1. CuAl2 in I4/mcm, I migration by the interstitial mechanism, on the way I takes a site of Al and pushes that atom out: RPBE on rescaled r2SCAN geometries (remark: not checked against measurements; the small cell strains the interstitial, raising its energy; the small cell strains the saddle, raising its energy; the whole cell distorts at a saddle, so it may depend much on the cell's size) diffusion barrier along [001] without ZPE correction 0.65 eV, energy barrier for [001] diffusion with zero-point vibrational energy from r2SCAN 0.64 eV